{"compound": "monoclinic La₄NS₂Se", "space_group": "P2/m", "method": "r2SCAN", "unscreened Drude ħω_p [eV]": 3.01, "lowest unscreened intraband plasma energy over electric-field directions [eV]": 2.64, "lowest plasmon energy [eV]": 2.06, "photon-energy span of the clear window above the plasmon [eV]": 0.00, "plasmonic figure of merit −ε′/ε″ at 633 nm": 0.51, "total solar absorptance of an opaque surface [%]": 52}
{"compound": "monoclinic CuGa₂Zr₂", "space_group": "C2/m", "method": "r2SCAN", "color coordinate L*": 74, "CIE 1976 a* coordinate": 2, "b* value": 4, "CIELAB chroma C*": 4}
{"compound": "monoclinic CrN₂Sr", "space_group": "P2₁/c", "method": "r2SCAN shifted to the HSE06 gap", "refractive index for 589 nm light polarised parallel to the c-axis": 1.24, "refractive index at 589 nm normal to the bc plane": 2.76, "refractive index along the b axis at 589 nm": 3.71}
{"compound": "rhombohedral B₂CeO₆Rb₂", "space_group": "R3̄m", "method": "r2SCAN", "electron effective mass for density of states calculations [m0]": 29, "effective density of states in the conduction band at room temperature [cm⁻³]": 3.9e+21, "energy difference between the first and second conduction bands [eV]": 0.15, "hole effective mass mp* [m0]": 2.4, "DOS effective mass m*_DOS (holes) [m0]": 3.6, "valence band effective density of states Nv at room temperature [cm⁻³]": 1.7e+20}
{"compound": "rhombohedral AgAl₂Au₄Y", "space_group": "R3̄m", "method": "r2SCAN", "density of electronic states at εF [per eV per atom]": 0.35}
{"compound": "Y2Ga2Si", "space_group": "C2/m", "method": "r2SCAN", "volume [Å³ per atom]": 21.3}
{"compound": "tetragonal As₂BiSr₂", "space_group": "P4/mbm", "method": "r2SCAN+rVV10", "nearest-neighbour Sr–As distance [Å]": 3.07, "nearest-neighbour Bi–As distance [Å]": 3.08}
{"compound": "monoclinic Ba₂Pt₂Sr", "space_group": "C2/m", "method": "r2SCAN", "density of electronic states at εF [per eV per atom]": 0.41}